Computed values

DFT (r2SCAN) run on MoP (space group #187), freestanding [0001]-oriented nanowire, 0.76 nm in diameter,, 10 atoms/cell, cell formula Mo5P5 (remark: magnetic here, unlike the bulk, perhaps spuriously; functionals differ widely on its moments; another spin state competes) finished: maximum magnetic moment per atomic site = 0.24 μ_B, lowest site magnetic moment (largest moment taken as positive) = -0.01 μ_B, sum of local magnetic moments per 10-atom cell = 0.41 μ_B
PBEsol on rescaled r2SCAN geometries run on CoSi (space group #198), free-standing (100) slab, 1.1 nm thick,, 20 atomic planes, top and bottom both Co/Si-terminated, each 0.87 Å from the next Co/Si layer inward as cut, ordered overlayer of 5.2 O adatoms per nm² on the upper surface finished: maximum magnetic moment per atomic site = 0.53 μ_B, lowest site magnetic moment (largest moment taken as positive) = -0.01 μ_B, sum of local magnetic moments per 21-atom cell = 0.86 μ_B
PBEsol on rescaled r2SCAN geometries run on AlRu (space group #221), freestanding [111]-oriented nanowire, 1.33 nm in diameter,, 54 atoms/cell, cell formula Al27Ru27 (remark: functionals differ widely on its moments) finished: maximum magnetic moment per atomic site = 0.00 μ_B
PBEsol on rescaled r2SCAN geometries run on IrSi (space group #62), freestanding [010]-oriented nanowire, 0.74 nm in diameter,, 10 atoms/cell, cell formula Ir5Si5 (remark: functionals differ widely on its moments; its moments gain little, and may vanish with more k-points) finished: maximum magnetic moment per atomic site = 0.00 μ_B
DFT-PBEsol run on Fe (space group Im-3m), cleavage through a sheet of Ni on Fe sites in the (110) plane, 4.55 Ni per nm² or 1 per 4 primitive cells of the plane, neutral cell, cut between atomic planes 1.97 Å apart finished: largest magnetic moment on any atom after rigid separation by 0.25 Å = 2.56 μ_B, largest magnetic moment on any atom after rigid separation by 0.45 Å = 2.63 μ_B, largest magnetic moment on any atom after rigid separation by 0.56 Å = 2.66 μ_B, largest magnetic moment on any atom after rigid separation by 0.65 Å = 2.67 μ_B, largest magnetic moment on any atom after rigid separation by 0.9 Å = 2.70 μ_B, largest magnetic moment on any atom after rigid separation by 1.4 Å = 2.72 μ_B
PBEsol on rescaled r2SCAN geometries run on NTa (space group #187), freestanding [2-1-10]-oriented nanowire, 0.43 nm in diameter,, 4 atoms/cell, cell formula Ta2N2 finished: maximum magnetic moment per atomic site = 0.16 μ_B, lowest site magnetic moment (largest moment taken as positive) = -0.07 μ_B, sum of local magnetic moments per 4-atom cell = 0.07 μ_B
DFT (r2SCAN) run on Ag (space group #225), freestanding [111]-oriented nanowire, 0.47 nm in diameter,, 7 atoms per unit cell (remark: magnetic here, unlike the bulk, perhaps spuriously; another spin state competes) finished: maximum magnetic moment per atomic site = 0.06 μ_B, lowest site magnetic moment (largest moment taken as positive) = 0.01 μ_B, sum of local magnetic moments per 7-atom cell = 0.37 μ_B
DFT-PBEsol run on Co (space group P63/mmc), cleavage through a sheet of As on Co sites in the (0001) plane, 4.78 As per nm² or 1 per 4 primitive cells of the plane, neutral cell, cut between atomic planes 1.98 Å apart finished: largest magnetic moment on any atom after rigid separation by 0.25 Å = 1.70 μ_B, largest magnetic moment on any atom after rigid separation by 0.45 Å = 1.72 μ_B, largest magnetic moment on any atom after rigid separation by 0.51 Å = 1.73 μ_B, largest magnetic moment on any atom after rigid separation by 0.65 Å = 1.74 μ_B, largest magnetic moment on any atom after rigid separation by 0.9 Å = 1.75 μ_B, largest magnetic moment on any atom after rigid separation by 1.4 Å = 1.76 μ_B